Calculations on BaSrIn2N2 [Imma] with PET-OMAD-S (machine-learned potential) yield a bulk modulus B0 of 55 GPa. With PBEsol, we obtain for ordered Ga0.5Al0.5N [C2/m] a bulk modulus B0 of 189 GPa. Calculations on Y2SnS [R-3m] with PBEsol yield a bulk modulus B0 of 79 GPa. Calculations on BaGaGeF [P4/nmm] with SevenNet-0 (machine-learned potential) yield a bulk modulus B0 of 42 GPa.